Simulation summary

Ga₃AlIn₂As₄Sb₂ (No. 1) / optB88-vdW (remark: doubtful: it includes the strain energy of another functional's geometry) / ΔE_f: -0.25 eV per atom
Ag4Zn (C2/m), (110) surface, 10.2 Å film / AM05 / surface energy γ: 1.37 J/m²